Calculated properties

| Formula | Theory | Remark | Result | measured |
|---|---|---|---|---|
| monolayer TiS3 on Al(111) | r2SCAN+rVV10 with HSE06 band edges | the sheet didn't stay whole; this method failed a lab check: a barrier's change between two contacts, against spectra | Ec − EF at the interface 0.167 eV; EF − Ev at the interface 0.948 eV | - |
| I4/mcm TiSb2(110) on F-43m BeTe(110) | r2SCAN+rVV10 with HSE06 band edges | this method failed a lab check: a barrier's change between two metals on one substrate | Ec − EF at the interface 1.38 eV; EF − Ev at the interface 1.01 eV | - |
| P4132 Ta3Al2C(100) on P2/c InNbO4(11-1), fit 2 | r2SCAN+rVV10 with HSE06 band edges | this method failed a lab check: a barrier's change between two metals on one substrate | Ec − EF at the interface 0.863 eV; EF − Ev at the interface 4.01 eV | - |
| nickel(001)–β-gallia-type alumina(100) interface | r2SCAN+rVV10 with HSE06 band edges | - | Ec − EF at the interface 2.44 eV | Ni on Al2O3 (amorphous): Schottky barrier for electrons 3.5 eV (ALD film on (100) Si, not crystallized, internal photoemission) |
| Hf5Ge3(0001) [P63/mcm]/aluminum nitride (10-10) [P63mc] | r2SCAN+rVV10 with HSE06 band edges | this method failed a lab check: a barrier's change between two metals on one substrate | Ec − EF at the interface 2.19 eV; EF − Ev at the interface 3.45 eV | - |
| I4/mmm ZrAl3(001) on Pm-3m BaSnO3(100), fit 3 | r2SCAN+rVV10 with HSE06 band edges | this method failed a lab check: a barrier's change between two metals on one substrate | Ec − EF at the interface -0.384 eV; EF − Ev at the interface 2.97 eV | - |
| Ir(001) on Y2Si2O7(110) (thortveitite structure) | r2SCAN+rVV10 with HSE06 band edges | - | Ec − EF at the interface 2.93 eV | - |
| diplatinum silicide (100) [I4/mmm]/calcium sulfide (100) [Fm-3m] | r2SCAN+rVV10 with HSE06 band edges | this method failed a lab check: a barrier's change between two metals on one substrate | Ec − EF at the interface 1.13 eV; EF − Ev at the interface 2.27 eV | - |
| tantalum diantimonide (20-1) [C2/m]/zinc orthostannate (010) [Imma] [spinel (110)] | r2SCAN+rVV10 with HSE06 band edges | this method failed a lab check: a barrier's change between two metals on one substrate | Ec − EF at the interface 0.0230 eV; EF − Ev at the interface 2.79 eV | - |
| dicobalt silicide (001) [Pnma]/aluminum antimonide (110) [F-43m] | r2SCAN+rVV10 with HSE06 band edges | this method failed a lab check: a barrier's change between two metals on one substrate | Ec − EF at the interface 0.706 eV; EF − Ev at the interface 0.848 eV | - |
| P63/mmc NiSb(0001) on I41/amd CaCrO4(110) | r2SCAN+rVV10 with HSE06 band edges | this method failed a lab check: a barrier's change between two metals on one substrate | Ec − EF at the interface 0.299 eV; EF − Ev at the interface 3.26 eV | - |
| rhodium/indium arsenide (001) Schottky junction | r2SCAN with HSE06 band edges | this method failed a lab check: a barrier's change between two contacts on one III–V crystal; this method failed a lab check: a barrier's change between two nitrides or other such compounds on Si or Ge | Ec − EF at the interface -0.303 eV; EF − Ev at the interface 0.552 eV | - |
| monolayer GeS on Ti(10-11) | r2SCAN+rVV10 with HSE06 band edges | the sheet didn't stay whole; this method failed a lab check: a barrier's change between two contacts, against spectra | Ec − EF at the interface 1.22 eV; EF − Ev at the interface 1.18 eV | - |
| Sc3Si5 on Si(001) | r2SCAN with HSE06 band edges | - | Ec − EF at the interface 0.0431 eV; EF − Ev at the interface 1.08 eV | - |
| gold(111) [Fm-3m]/copper indium oxide (01-12) [R-3m] | r2SCAN+rVV10 with HSE06 band edges | this method failed a lab check: a barrier's change between two metals on one substrate | Ec − EF at the interface 0.689 eV; EF − Ev at the interface 0.998 eV | - |
| Ta2Se3(10-1) [P21/m]/strontium oxide (100) [Fm-3m] | r2SCAN+rVV10 with HSE06 band edges | this method failed a lab check: a barrier's change between two metals on one substrate | Ec − EF at the interface 3.79 eV; EF − Ev at the interface 0.986 eV | - |
| SrSn2As2(0001) [R-3m]/CaZnF4(112) [I41/a] | r2SCAN+rVV10 with HSE06 band edges | this method failed a lab check: a barrier's change between two metals on one substrate | Ec − EF at the interface 1.78 eV; EF − Ev at the interface 6.04 eV | - |
| NbSi2 on InP(110) | r2SCAN with HSE06 band edges | this method failed a lab check: a barrier's change between two contacts on one III–V crystal; this method failed a lab check: a barrier's change between two nitrides or other such compounds on Si or Ge | Ec − EF at the interface 0.412 eV; EF − Ev at the interface 0.924 eV | - |
| tantalum nitride (10-11) [P-62m]/calcium zirconate (100) [Pnma] | r2SCAN+rVV10 with HSE06 band edges | this method failed a lab check: a barrier's change between two metals on one substrate | Ec − EF at the interface 1.30 eV; EF − Ev at the interface 4.33 eV | - |
| monolayer MoSSe (Se side down) contacted by vanadium(100) | r2SCAN+rVV10 with HSE06 band edges | the sheet didn't stay whole; this method failed a lab check: a barrier's change between two contacts, against spectra | Ec − EF at the interface 1.18 eV; EF − Ev at the interface 0.770 eV | - |
| platinum(111) [Fm-3m]/PbTi3O7(001) [P21/m] | r2SCAN+rVV10 with HSE06 band edges | this method failed a lab check: a barrier's change between two metals on one substrate | Ec − EF at the interface 1.52 eV; EF − Ev at the interface 1.76 eV | - |
| yttrium dodecaboride (110) [Fm-3m]/aluminum phosphide (110) [F-43m] | r2SCAN+rVV10 with HSE06 band edges | this method failed a lab check: a barrier's change between two metals on one substrate | Ec − EF at the interface 0.274 eV; EF − Ev at the interface 1.99 eV | - |
| tungsten(110)–zinc gallate (001) interface | r2SCAN+rVV10 with HSE06 band edges | - | Ec − EF at the interface 0.809 eV | - |
| titanium nitride/InGaAs2(001) Schottky junction | r2SCAN with HSE06 band edges | this method failed a lab check: a barrier's change between two contacts on one III–V crystal; this method failed a lab check: a barrier's change between two nitrides or other such compounds on Si or Ge | Ec − EF at the interface -0.00701 eV; EF − Ev at the interface 0.526 eV | - |